Rb2MgH4 (I4/mmm) was studied in SevenNet-0 (machine-learned potential), where its E_form equals -0.3 eV per atom.

ordered GeS0.2Se0.4Te0.4 (No. 8) was studied in DFT (LDA) (remark: doubtful: it relaxed to a cell whose proportions differ from the given one's by over 8%), where its E_form equals -0.2 eV per atom.

intermetallic HfTiNbZn (No. 99) was studied in DFT-r2SCAN, where its E_form equals -0.1 eV per atom.

Ru2IrNi2Al5 (P4mm) was studied in DFT-PBEsol, where its E_form equals -0.7 eV per atom.

Within DFT (LDA), Ca2As3PN8 (No. 1) (remark: doubtful: it includes the strain energy of another functional's geometry) is found to have an E_form of -0.4 eV per atom.

Within DFT-PBEsol, Ga2In2TeS3Se2 (P1) is found to have an E_form of -0.5 eV per atom.

Ta2NbC3 (tantalum niobium carbide) (No. 129) was studied in r2SCAN+SOC, where its E_form equals -0.7 eV per atom.

Ta5Ge (Cmmm) was studied in r2SCAN+SOC, where its E_form equals -0.1 eV per atom.